{"formula": "IrNb", "case": "(101)-oriented slab, ca. 9 Å thick", "xc": "PBEsol+DMFT", "maximum long-time d-shell magnetic moment in the paramagnetic phase [μB]": 0.118, "instantaneous d-shell moment (maximum over sites) [μB]": 1.748, "effective mass enhancement": 1.078}
{"formula": "CrNb3", "sg": "Fm-3m", "case": "Nb_Cr^{0}, in the niobium-rich limit, using a cell of 32 atoms", "xc": "HSE06", "remark": "doubtful: it includes the strain energy of another functional's geometry", "defect formation enthalpy ΔHf [eV]": -0.05}
{"formula": "VCrRbCl6(11-20) surface", "sg": "P312", "case": "9.3 Å thick film", "xc": "PBEsol", "remark": "doubtful: the gap is so narrow that the bands may be crossed or inverted", "theoretical E_gap [eV]": 0.10}
{"formula": "AlLa3MgS7", "sg": "P63", "case": "Sb_S (site 3 of 3), 1 of 14 replaced", "xc": "r2SCAN", "net spin magnetization integrated over the cell [μB]": 1, "maximum local spin moment [μB]": 0.323}
{"formula": "Sn3Si2", "sg": "Cm", "xc": "PBEsol", "DOS within ~0.4 eV of EF [states/eV per atom]": 0.099}
{"formula": "NiSeS", "sg": "R-3m", "xc": "PBEsol+DMFT", "maximum long-time d-shell magnetic moment in the paramagnetic phase [μB]": 0.118, "instantaneous d-shell moment (maximum over sites) [μB]": 1.095, "effective mass enhancement": 1.235}
{"formula": "HfTi4C5", "sg": "C2/m", "case": "neutral C vacancy (next to 2 Hf and 4 Ti), 30-atom cell, from the pure elements", "xc": "rev-vdW-DF2", "remark": "doubtful: it includes the strain energy of another functional's geometry", "defect formation enthalpy ΔHf [eV]": 1.12}
{"formula": "AuCsTe(0 0 1) surface", "sg": "Pmma", "case": "7.3 Å thick film", "xc": "HSE03+SOC", "theoretical lowest direct bandgap [eV]": 1.681}
{"formula": "Ga4TeS3", "sg": "Cm", "case": "Bi_Te, 1 of 4 replaced", "xc": "HSE06+D3(BJ)", "theoretical maximum gap around the Fermi energy [eV]": 0.652, "theoretical HOMO-LUMO energy gap ΔEHL [eV]": 0.000}
{"formula": "GaPtMg2O6", "sg": "R3", "case": "Si_Ga, 1 of 4 replaced", "xc": "r2SCAN", "ΔE_sub [eV]": -3.04}
{"formula": "TaTi4N4(1 0 0) surface", "sg": "I4/m", "case": "10.0 Å thick film", "xc": "HSE06", "theoretical E_gap [eV]": 0.00}
{"formula": "SrHfO3", "sg": "R-3c", "case": "neutral Hf-on-Sr antisite, 40-atom cell, from the pure elements", "xc": "r2SCAN", "defect formation enthalpy ΔHf [eV]": 4.86}